Simulation summary

## SrMg₅ (#123), neutral vacant magnesium site (site 2 of 3), cell size N_atoms = 54
DFT-LDA results
DOS near EF (about ±0.4 eV): 0.525 states/eV per atom

## In5Te2Se2S (R3m), P substituting for S, 1 in 4
r2SCAN meta-GGA results
DOS near EF (about ±0.4 eV): 0.376 states/eV per atom

## FeNb₂S₆ (#12)
r2SCAN+rVV10 results
DOS near EF (about ±0.4 eV): 0.241 states/eV per atom
DOS spin polarization near EF: -21.12 %
largest local magnetic moment (spin contribution): 2.547 Bohr magnetons

## V2AlC MAX phase (P63/mmc)
r2SCAN+SOC results
DOS near EF (about ±0.4 eV): 0.526 states/eV per atom

## Hf₂ZrC₂ (#166), niobium-on-zirconium substitution, 1 in every 7 substituted
HSE06 hybrid DFT results
DOS near EF (about ±0.4 eV): 0.382 states/eV per atom

## LaNiGe₃ (#107), aluminum-on-germanium substitution (5-fold site), 1 in every 15 substituted
r2SCAN meta-GGA results
DOS near EF (about ±0.4 eV): 0.285 states/eV per atom

## Hf₃TiSe₅Te₃ (#156), chlorine-on-selenium substitution (site 5 of 5), Cl doping level: 20%
r2SCAN meta-GGA results
DOS near EF (about ±0.4 eV): 0.397 states/eV per atom

## Ta5MoN6 (P-6), neutral Mo-on-Ta antisite (site 3 of 4), 36-atom cell
r2SCAN+D3(BJ) results
DOS near EF (about ±0.4 eV): 0.315 states/eV per atom